Q: What does r²SCAN+U give for AgCr(SO<sub>4</sub>)<sub>2</sub> (C2/m)?
A: The effective mass of holes at an angle of 4° to [10−1] is 5.4 m_0, the m<sub>h</sub>* along b is 10 m_0 and the effective mass of holes at an angle of 2° to [101] is 15 m_0.

Task: estimate the r²SCAN+U result for RaYCuFeO<sub>5</sub> (P4mm).
Answer: effective mass of holes in the a–b plane 0.37 m_0